| formula | symmetry | system | functional | surface energy σ [J m-2] |
|---|---|---|---|---|
| Zr3Ir | I-42m | (211) surface | r2SCAN | 1.86 |
| BaPd5Si2 | Immm | (100) surface | r2SCAN | 1.08 |